Computed values

compound; symmetry; case; functional; remark; result
Al; Fm-3m; in biaxial tension in (111), equal strains in the plane, free along its normal; r2SCAN; -; "strain energy (at 12% biaxial strain) 141.8 meV/atom; strain energy (at 13% biaxial strain) 158.7 meV/atom; strain energy (at 14% biaxial strain) 175.2 meV/atom"
cubic Ir; Fm-3m; under (110)[001] shear, all other stress components relaxed; r2SCAN; past the first instability in r2SCAN; "strain energy (at 14% shear strain) 224.9 meV/atom; strain energy (at 17.5% shear strain) 335.1 meV/atom; strain energy (at 21% shear strain) 452.7 meV/atom; strain energy (at 24.5% shear strain) 572.5 meV/atom; strain energy (at 26.2% shear strain) 630.9 meV/atom; strain energy (at 28% shear strain) 684.3 meV/atom"
cubic Ge; Fd-3m; under (110)[001] shear, all other stress components relaxed; r2SCAN; -; "strain energy (at 1.4% shear strain) 0.9 meV/atom; strain energy (at 3.5% shear strain) 5.8 meV/atom; strain energy (at 7% shear strain) 23.1 meV/atom; strain energy (at 10.5% shear strain) 51.4 meV/atom; strain energy (at 14% shear strain) 89.7 meV/atom; strain energy (at 17.5% shear strain) 138.0 meV/atom"
hexagonal Si3N4; P63/m; β-Si3N4 type, (10-10) biaxial tension with equal in-plane strains, zero stress along the plane normal; r2SCAN; -; "strain energy (at 12% biaxial strain) 382.7 meV/atom; strain energy (at 13% biaxial strain) 439.8 meV/atom; strain energy (at 13.5% biaxial strain) 468.9 meV/atom"
cubic SrTiO3; Pm-3m; cubic perovskite structure, in tension along [110], other stresses relaxed; r2SCAN; "in r2SCAN the structure is unstable, or nearly so, even before it's strained; run without spin, though a magnetic state lies lower at the highest stress"; "strain energy (at 45% tensile strain) 1268.8 meV/atom; strain energy (at 47.5% tensile strain) 1367.6 meV/atom; strain energy (at 50% tensile strain) 1464.8 meV/atom"
Al2O3; R-3c; corundum-type structure, in biaxial tension in (10-10), equal strains in the plane, free along its normal; r2SCAN; past the first instability in r2SCAN; strain energy (at 12% biaxial strain) 276.8 meV/atom
cubic TiN; Fm-3m; under (111)[-1-12] shear, all other stress components relaxed; r2SCAN; -; "strain energy (at 1.4% shear strain) 1.3 meV/atom; strain energy (at 3.5% shear strain) 7.9 meV/atom; strain energy (at 7% shear strain) 30.6 meV/atom; strain energy (at 10.5% shear strain) 66.4 meV/atom; strain energy (at 14% shear strain) 113.3 meV/atom"
cubic Ta; Im-3m; under uniaxial tension along [110], all other stress components relaxed; r2SCAN; past the first instability in r2SCAN; strain energy (at 40% tensile strain) 984.2 meV/atom
NiAl; Pm-3m; in compression along [110], other stresses relaxed; r2SCAN; -; "strain energy (at 12% compressive strain) 99.4 meV/atom; strain energy (at 14% compressive strain) 127.0 meV/atom"
cubic Cu; Fm-3m; stretched equally in all directions within (111), thickness unconstrained; r2SCAN; -; "strain energy (at 0.8% biaxial strain) 1.4 meV/atom; strain energy (at 2% biaxial strain) 8.2 meV/atom; strain energy (at 4% biaxial strain) 29.7 meV/atom; strain energy (at 6% biaxial strain) 60.7 meV/atom; strain energy (at 8% biaxial strain) 98.4 meV/atom; strain energy (at 10% biaxial strain) 140.6 meV/atom"
cubic InP; F-43m; under (110)[1-10] shear, all other stress components relaxed; r2SCAN; -; "strain energy (at 42% shear strain) 262.6 meV/atom; strain energy (at 45.5% shear strain) 300.7 meV/atom; strain energy (at 49% shear strain) 340.2 meV/atom; strain energy (at 52.5% shear strain) 380.4 meV/atom; strain energy (at 56% shear strain) 421.7 meV/atom"
tetragonal MoSi2; I4/mmm; C11b structure, uniaxial strain perpendicular to (100), in-plane lattice parameters fixed; r2SCAN; past the first instability in r2SCAN; "strain energy (at 18% tensile strain) 404.0 meV/atom; strain energy (at 21% tensile strain) 516.8 meV/atom; strain energy (at 24% tensile strain) 629.7 meV/atom"
cubic Rh; Fm-3m; stretched equally in all directions within (110), thickness unconstrained; r2SCAN; run without spin, though a magnetic state lies lower at the highest stress; "strain energy (at 0.8% biaxial strain) 3.1 meV/atom; strain energy (at 2% biaxial strain) 18.9 meV/atom; strain energy (at 4% biaxial strain) 71.5 meV/atom; strain energy (at 6% biaxial strain) 151.7 meV/atom; strain energy (at 8% biaxial strain) 253.4 meV/atom"
hexagonal GaN; P63mc; B4 structure, biaxial tension with εxx = εyy and σzz = 0, z ⊥ (0001); r2SCAN; -; "strain energy (at 12% biaxial strain) 338.6 meV/atom; strain energy (at 14% biaxial strain) 435.1 meV/atom; strain energy (at 15% biaxial strain) 484.2 meV/atom; strain energy (at 15.2% biaxial strain) 496.3 meV/atom; strain energy (at 16% biaxial strain) 476.6 meV/atom"
hexagonal Ru; P63/mmc; under (10-10)[-12-10] shear, all other stress components relaxed; r2SCAN; -; "strain energy (at 1.4% shear strain) 1.7 meV/atom; strain energy (at 3.5% shear strain) 10.4 meV/atom; strain energy (at 7% shear strain) 41.0 meV/atom; strain energy (at 10.5% shear strain) 89.3 meV/atom"
LiNbO3; R3c; LiNbO3-type structure, in shear on (11-20) along [1-100], other stresses relaxed; r2SCAN; -; "strain energy (at 1.4% shear strain) 0.5 meV/atom; strain energy (at 3.5% shear strain) 2.9 meV/atom; strain energy (at 7% shear strain) 11.4 meV/atom; strain energy (at 10.5% shear strain) 25.3 meV/atom; strain energy (at 14% shear strain) 43.3 meV/atom; strain energy (at 15.8% shear strain) 53.4 meV/atom"
cubic RuAl; Pm-3m; under (123)[-1-11] shear, all other stress components relaxed; r2SCAN; -; "strain energy (at 1.4% shear strain) 0.8 meV/atom; strain energy (at 3.5% shear strain) 5.1 meV/atom; strain energy (at 7% shear strain) 20.2 meV/atom; strain energy (at 10.5% shear strain) 44.9 meV/atom; strain energy (at 14% shear strain) 78.2 meV/atom; strain energy (at 17.5% shear strain) 119.2 meV/atom"
orthorhombic NiSi; Pnma; MnP prototype, b < a < c setting, [100] tensile loading, other stresses relaxed to zero; r2SCAN; -; "strain energy (at 1% tensile strain) 0.7 meV/atom; strain energy (at 2.5% tensile strain) 3.6 meV/atom; strain energy (at 3.1% tensile strain) 5.4 meV/atom; strain energy (at 3.8% tensile strain) 7.7 meV/atom; strain energy (at 4.1% tensile strain) 8.9 meV/atom"
tetragonal NbAl3; I4/mmm; D022 structure, in tension along [110], other stresses relaxed; r2SCAN; -; "strain energy (at 15% tensile strain) 230.6 meV/atom; strain energy (at 17.5% tensile strain) 292.4 meV/atom; strain energy (at 20% tensile strain) 355.6 meV/atom; strain energy (at 22.5% tensile strain) 418.1 meV/atom; strain energy (at 25% tensile strain) 476.7 meV/atom"
hexagonal SiC; P63mc; polytype 4H, shear plane (11-20), shear direction [0001], other σij = 0; r2SCAN; past the first instability in r2SCAN; "strain energy (at 35% shear strain) 597.9 meV/atom; strain energy (at 36.5% shear strain) 640.5 meV/atom; strain energy (at 38.5% shear strain) 697.7 meV/atom"
HfO2; P21/c; baddeleyite structure, axes a < b < c, β = 100°, in biaxial tension in (100), equal strains in the plane, free along its normal; r2SCAN; -; "strain energy (at 5.2% biaxial strain) 73.1 meV/atom; strain energy (at 5.5% biaxial strain) 69.5 meV/atom; strain energy (at 6% biaxial strain) 64.7 meV/atom"
Si; Fd-3m; ordered alloy with arsenic at a site fraction x = 1/32 on the silicon sublattice, I-43m Si31As cell, zero net charge, [111] tensile loading, transverse and shear stresses relaxed; r2SCAN; run without spin, though a magnetic state lies lower at the highest stress; "strain energy (at 15% tensile strain) 202.3 meV/atom; strain energy (at 17.5% tensile strain) 259.0 meV/atom; strain energy (at 18.2% tensile strain) 274.1 meV/atom; strain energy (at 18.8% tensile strain) 287.5 meV/atom; strain energy (at 19.4% tensile strain) 301.7 meV/atom; strain energy (at 20% tensile strain) 315.2 meV/atom"
cubic C; Fd-3m; uniaxial strain ⊥ (100), zero transverse strain; r2SCAN; -; "strain energy (at 1.2% tensile strain) 2.7 meV/atom; strain energy (at 3% tensile strain) 17.0 meV/atom; strain energy (at 6% tensile strain) 66.5 meV/atom; strain energy (at 9% tensile strain) 145.9 meV/atom; strain energy (at 12% tensile strain) 252.6 meV/atom; strain energy (at 15% tensile strain) 384.2 meV/atom"
TaC; Fm-3m; in tension along [100], other stresses relaxed; r2SCAN; past the first instability in r2SCAN; "strain energy (at 7.5% tensile strain) 104.8 meV/atom; strain energy (at 10% tensile strain) 168.7 meV/atom; strain energy (at 12.5% tensile strain) 238.5 meV/atom; strain energy (at 15% tensile strain) 310.5 meV/atom; strain energy (at 17.5% tensile strain) 382.0 meV/atom; strain energy (at 20% tensile strain) 451.6 meV/atom"